Computed values

α-AlF3(01-12) at its fivefold site, ligand transfer F* + SiCl4 → Cl* + SiFCl3, which hands Cl to a top Al atom (originally bonded to 5 F), 1.92 nm² cell | r2SCAN+rVV10 (remark: not checked against measurements) | energy of the most strongly bound state found relative to the separated reactants -1.37 eV
α-Al$_2$O$_3$(0001) slab with a fluorinated surface holding 10.2 F per nm², ligand transfer F* + HI → I* + HF, which hands I to a top Al atom (originally bonded to 2 O and 2 F), 1.37 nm² surface cell | HSE06-D3(BJ)//r2SCAN+rVV10 (remark: not checked against measurements; the starting site has a lower form) | energy of the most strongly bound state found relative to the separated reactants -0.66 eV | reaction energy from the deepest bound state found to the separated products 0.71 eV